Calculated properties

Q: What does r2SCAN+rVV10 give for vanadium on Mo's site beside a vacancy of S in free-standing monolayer 2H-MoS₂ (remark: not checked against measurements)?
A: The formation energy when neutral (from bcc V, bcc Mo and α-S) is 2.86 eV.

Q: What does rev-vdW-DF2 give for S vacancy filled by CN in a freestanding 2H-WS₂ monolayer (remark: not checked against measurements)?
A: The formation energy when neutral (from graphite, N2 gas and α-S) is 3.68 eV.

Q: What does rev-vdW-DF2 give for a single K atom adsorbed on a suspended 2H-WSe₂ monolayer (remark: depends on the cell's size; not checked against measurements)?
A: The formation energy when neutral (from bcc K) is -0.25 eV.